{"compound": "Cu2CdO4", "space_group": "I41/a", "method": "AMSET without the carriers' screening of phonons (r2SCAN's bands fitted to HSE06's, with spin-orbit coupling)", "hole mobility at 300 K (AMSET) [cm² V⁻¹ s⁻¹]": 6, "maximum p-type power factor at 300 K from AMSET [μW/(cm K²)]": 6.0, "thermoelectric power from AMSET for 10¹⁹ holes/cm³ at 300 K [μV/K]": 459, "maximum p-type thermoelectric figure of merit at 300 K (assumed κL)": 0.16, "hole mobility μh at 300 K along the second-highest-mobility axis (AMSET) [cm² V⁻¹ s⁻¹]": 5, "hole POP scattering rate at 300 K (undoped crystal) [per ps]": 69.1}
{"compound": "Ag2GaAlO4", "space_group": "P-3m1, No. 164", "system": "temperature: 300, bands: hse06, carriers: holes, doping: 19", "method": "AMSET (r2SCAN's bands fitted to HSE06's, with spin-orbit coupling)", "hole mobility at 300 K (AMSET) [cm² V⁻¹ s⁻¹]": 11, "hole mobility μh at 300 K along the second-highest-mobility axis (AMSET) [cm² V⁻¹ s⁻¹]": 13, "POP share of the total hole scattering rate at 300 K (pure crystal) [%]": 53, "hole POP scattering rate at 300 K (undoped crystal) [per ps]": 42.6, "hole drift mobility μ computed using AMSET at a carrier density of 10¹⁹ cm⁻³ and 300 K [cm² V⁻¹ s⁻¹]": 8, "electrical conductivity σ computed with AMSET for 10¹⁹ cm⁻³ hole doping at 300 K [S/cm]": 12}
{"compound": "CdZnGe2P4", "space_group": "I-4, No. 82", "system": "temperature: 300, carriers: holes, doping: 19", "method": "AMSET in r2SCAN with spin-orbit coupling", "hole mobility at 300 K (AMSET) [cm² V⁻¹ s⁻¹]": 272, "thermoelectric power from AMSET for 10¹⁹ holes/cm³ at 300 K [μV/K]": 315}
{"compound": "Zn4OSe3", "space_group": "P-43m, No. 215", "system": "temperature: 300, carriers: holes, doping: 19", "method": "AMSET in r2SCAN with spin-orbit coupling", "hole mobility at 300 K (AMSET) [cm² V⁻¹ s⁻¹]": 27, "thermoelectric power from AMSET for 10¹⁹ holes/cm³ at 300 K [μV/K]": 322, "maximum p-type power factor at 300 K from AMSET [μW/(cm K²)]": 12.7}